When CH3CH2I(a) → CH2CH2I(a) + H(a) on the Ru(0001) surface with a preadsorbed iodine density of 4.9 atoms/nm² (lateral cell area: 1.02 nm²) is calculated with RPBE//rev-vdW-DF2, the energy of the transition state relative to the gas-phase reactant is 2.05 eV.
We ran PBEsol on HSE06 geometries on Ge on Y's site next to a vacancy of O in cubic Y2O3 (Ia-3) (charge -2, spin 1/2, on the Y site with 6 O at a mean 2.28 Å, about C1 symmetry, nucleus: Y with 5 O at 2.20 to 2.36 Å and 1 Ge at 2.94 Å, 2.94 Å from the atom with the most spin) and found that its net spin on the atom (in its Voronoi cell) is 0.095 electrons.
We ran LC-ωPBE-D3(BJ)/SMD//B3LYP-D4 on the wet-etch reaction in which aqueous OH⁻ breaks the Si-Si bond of silicon modeled as a Si(OH)3-SiH2SiH3 cluster (explicit solvation by 3 further H2O, 1 mol dm⁻³ etchant, by an associative mechanism) (remark: this method missed its lab check; the change with temperature is unreliable) and found that its log10 of the Eyring rate per bond in s⁻¹ (80 °C, 1 mol/L of etchant) is 5.3.
When a C atom (in C11H20O2; bonded to 2 C and O) of reacted 2,2,6,6-tetramethyl-3,5-heptanedione (enol) (inserted into a surface Si-N bond) on amorphous Si3N4 slab terminated by NH2 (4.3 nm⁻²) and NH (4.3 nm⁻²) (surface coverage 0.43 nm⁻²) is calculated with r²SCAN ΔSCF on r²SCAN+rVV10 geometries (remark: its lab check passed, but had no case like this; one small patch, and a learned potential made the glass; the surface is metastable, as it has a lower form; other products may be lower), the core-level C 1s binding energy (from the vacuum level of the adsorbate-free surface, calibrated to one measured line) is 290.14 eV.
When a surface O atom (bonded to 2 Hf, and to Si of the adsorbate; 0.2 Å below the adsorbate-free surface's top heavy atom; one of 2 alike) beside intact adsorbed SiCl4 on bare m-HfO2(001) surface (surface coverage 0.95 nm⁻²) is calculated with r²SCAN+rVV10 (remark: the surface is metastable, as it has a lower form; at best metastable, as a reacted form is lower), the shortest bond length O-Hf is 2.12 Å, the longest bond length O-Hf is 2.41 Å and the bond length O-Si (to the adsorbate) is 1.79 Å.
When an ordered alloy with Ge substituting for 1 of 8 Ga atoms in gallium arsenide (GaAs) (F-43m, No. 216) (Ga7GeAs8 (F-43m), uncharged cell, pure shear stress on (111) along [11-2], other stresses zero) is calculated with r²SCAN, the strain normal to the plane (at 1.4% shear strain) is 0.0 %, the strain normal to the plane (at 3.5% shear strain) is 0.1 %, the strain normal to the plane (at 7% shear strain) is 0.5 %, the strain normal to the plane (at 10.5% shear strain) is 0.7 %, the strain normal to the plane (at 14% shear strain) is 0.8 % and the strain normal to the plane (at 17.5% shear strain) is 0.7 %.
We ran r²SCAN on Ag_i in amorphous Ni50Zr50 (largest-void insertion with ionic relaxation, mean of the per-site values) (remark: not checked against measurements; a learned potential made the glass) and found that its solution energy (against bulk Ag) is 0.50 eV and its solution energy at the easiest hop's saddle (against bulk Ag) is 1.77 eV.
When gaseous GeMe(OH)2 (name: dihydroxo(methyl)germanium) is calculated with binary-encounter-Bethe (BEB) theory on G0W0 levels//ωB97X-D3(BJ) (remark: not checked against measurements), the total electron-impact ionization cross section at 10 eV is 0.176 Å², the total electron-impact ionization cross section at 12 eV is 0.424 Å², the total electron-impact ionization cross section at 15 eV is 1.40 Å², the total electron-impact ionization cross section at 20 eV is 3.70 Å², the total electron-impact ionization cross section at 30 eV is 7.03 Å² and the total electron-impact ionization cross section at 50 eV is 9.89 Å².
When the etch step *Sn + *OH + HBr(g) → *Sn-Br + H2O(g) (HBr turning OH into H2O; once the site has reacted with 1 HBr) on bare rutile SnO2(110) (1.29 nm² cell) is calculated with r²SCAN+rVV10 (remark: sensitive to the slab's thickness), the zero-point correction to the reaction energy (from the separated reactants to the separated products) is 0.05 eV.
When interstitial C near the interface of SiO2 on Si3N4 (1.3 Å into the amorphous SiO2 from interface 2, bonded to 1 N + 1 O + 1 Si at charge +2, bonded to 1 O + 2 Si at charge -2) is calculated with HSE06 (remark: one site in one model; the defect moves or rebonds away from this site; this method missed its lab check; includes rebonding), the vertical level above valence band of amorphous Si3N4 (charge -1 to 0) is 0.23 eV, the relaxation energy after the vertical transition (charge -1 to 0) is 2.45 eV and the mass-weighted displacement ΔQ between the charge states (0/-1) is 7.0 amu^½ Å.
When a Ga atom (bonded to 4 O; 3.99 Å from the defect) at interstitial H (charge -1; as a hydroxyl; nearest metals Zn at 2.5 Å, Zn at 2.5 Å, In at 2.7 Å, Ga at 2.7 Å and Zn at 3.2 Å) in amorphous 2:1:3 indium-gallium-zinc oxide is calculated with LAK on r²SCAN geometries (remark: such values missed their lab check; a learned potential made the glass; it may ionize in a larger cell; metals trap two of the electrons, and in HSE06 such forms are almost never as stable as charge +1; the sign means little, as η is near 1), the quadrupole coupling C_Q of ⁷¹Ga is 12.4 MHz.
We ran G0W0@ωB97X-D3(BJ)//ωB97X-D3(BJ) on gaseous Ru(EtCp)(dmpd) (name: (2,4-dimethylpentadienyl)(ethylcyclopentadienyl)ruthenium (DER)) (remark: not checked against measurements) and found that its binding energy of occupied level 25 (counted from the highest, with levels of like energy grouped) is 20.3 eV, its binding energy of occupied level 26 (counted from the highest, with levels of like energy grouped) is 21.5 eV, its binding energy of occupied level 27 (counted from the highest, with levels of like energy grouped) is 22.3 eV, its binding energy of occupied level 28 (counted from the highest, with levels of like energy grouped) is 22.3 eV, its binding energy of occupied level 29 (counted from the highest, with levels of like energy grouped) is 24.5 eV and its binding energy of occupied level 30 (counted from the highest, with levels of like energy grouped) is 25.7 eV.
We ran r²SCAN on O on N's site with added H near the interface of Al2SiO5 on GaN(0001) (4.1 Å from the Al2SiO5/Ga-face GaN(0001) interface (interface 1), on the GaN side) (remark: one site in one model; one charge is only metastable; its depth differs with its charge; the same calculation in HSE06 missed its lab check) and found that its transition level above valence band of GaN (+2/+1) is 2.86 eV.
We ran RPBE on rescaled r²SCAN geometries on argon trapped by the nitrogen vacancy in tantalum nitride (TaN) (P-6m2, No. 187) (6 Ta and 8 N around Ar, counting the energy to form the vacancy, Ar dissolved from its own gas, removed N placed in a pure N reservoir) (remark: not checked against measurements) and found that its solution energy (without zero-point energy) is 14.06 eV and its solution energy (with zero-point energy from r2SCAN) is 14.13 eV.
We ran r²SCAN+rVV10 on the reaction Si-O + HF → Si-F + H-O of one molecule with one Si-O bond in CaMgSi2O6 glass (one site chosen for a low-lying TS, bond length 1.6 Å, attacked Si neighbors: 4 O, leaving O neighbors: 1 Si + 2 Ca, angles to the bond: 94°, 134°) (remark: a learned potential made the glass; other bonds change too; rough, as the saddle's unstable mode wasn't resolved; the attacked bond doesn't fully break) and found that its zero-point correction to the transition-state energy (relative to the free gas and the empty glass) is 0.09 eV.
We ran HSE06 on r²SCAN+rVV10 geometries on antipolar orthorhombic (Pbca) ZrO2 with Pr on 6.25% of the cation sites and compensating vacancies on 1.56% of the O sites (stress-free, one quasi-random Zr30Pr2O63 cell) (remark: not checked against measurements; 4f levels left out) and found that its computed band gap (counting any defect levels) is 4.95 eV.